Compound	Symmetry	System	Functional	Remark	Result	observed
CuAu-ordered AlGaAs2	P-4m2	nickel interstitial defect (Ni(i)), an ordered alloy	r2SCAN meta-GGA	-	d_min(Ni–As), q = +1 2.32 Å	-
reaction of Si(OSiH3)(OH)2–OH (model compound for SiO2) with H3PO4 and the H3O⁺ ion that cleaves the Si–O linkage in water	-	3 further explicit waters, etchant at 1 mol/L, its parts already together, associative path	ωB97M-V/C-PCM//B3LYP-D4	this method missed its lab check	G(reactant complex) − G(separated reactants) at 25 °C 31.6 kJ/mol; first transition-state Gibbs energy referenced to infinitely separated reactants (silicon–oxygen bond formation and 2 hydrogen transfers, 25 °C) 73.2 kJ/mol; ΔG for forming the first intermediate, an adduct, from the separate reactants at 25 °C 48.6 kJ/mol; ΔG of the second intermediate vs. separated reactants (adduct, 25 °C) 45.0 kJ/mol; ΔG‡(TS2) with respect to the separated reactants for Si–O bond scission at 25 °C 51.9 kJ/mol; relative Gibbs energy of the post-reaction complex (25 °C, separated reactants as zero) 28.6 kJ/mol	-
orthorhombic Hf0.5Zr0.5O2 sandwiched between W(001) electrodes with 6.0 additional O atoms/nm²	-	W atom (bonded to 1 H at 1.86 Å and 10 W at 2.69 to 3.28 Å; bonded to the added H; 3.1 Å into the electrode from the electrode's outer plane that the polarization points towards) at interstitial H (3.1 Å into the electrode from the electrode's outer plane that the polarization points away from) in a stack	r2SCAN ΔSCF	atoms' shifts narrowly missed their lab check; one small model of the interface; the stack has a lower, rebuilt form	W 4f binding energy shift with respect to the same atom without the defect 0.12 eV	-
Mg/Hf co-substituted wurtzite AlN with cation-site fractions of 8.33% Mg and 8.33% Hf	-	(0001) film at -3% biaxial strain, one quasi-random Al40Mg4Hf4N48 cell, lowest unconstrained path found for polarization reversal in 48 formula units	HSE06 on r2SCAN+rVV10 geometries	-	calculated Eg (at the transition state) 3.44 eV	-
initially bare GaN(10-10), after replacing 2.0 N per nm² by 3 Br each	-	reaction N(surface) + 3/2 Br2(g) → 3 Br(surface) + 1/2 N2(g), 0.99 nm² cell	rev-vdW-DF2//r2SCAN+rVV10	not checked against measurements	mean energy change of the reaction on going from zero to this coverage -4.60 eV	-
Co	P63/mmc	(6-1-50) surface, unreconstructed, terrace ending in a close pair of planes, vicinal to (10-10), lowest-energy edge termination in PBEsol, whose least coordinated atom is Co with 7 neighbours	r2SCAN+rVV10 on rescaled PBEsol geometries	not checked against measurements	surface energy per unit area 2.79 J/m2	Co (phase not stated): mean surface energy = 1.95 J/m² (at melting point)
β-Si3N4(0001) with 6.0 NH2 and 6.0 NH per nm²	-	reaction N-H* + GeMe4 → N-GeMe3* + CH4 (first ligand exchange), 1.50 nm² cell	r2SCAN+rVV10	charges from the smooth valence density	transition-state Bader charge of the reacting nitrogen atom -1.70 e; transition-state Bader charge of the reacting hydrogen atom 0.48 e; transition-state Bader charge of the reacting germanium atom 1.67 e; transition-state Bader charge of the reacting carbon atom -0.36 e	-
wurtzite AlN	-	zirconium–yttrium defect pair (Zr(Al)–Y(Al)), charge -1, spin 1, about Cs symmetry, nucleus: Al with 4 N at 1.80 to 1.92 Å, 3.23 Å from the atom with the most spin, mean of 2 alike	DD-PBE0 on HSE06 geometries	sensitive to the k-mesh	²⁷Al nuclear quadrupole coupling constant (NQCC) -4.74 MHz; site spin magnetisation (Voronoi-cell integration) 0.012 electrons	-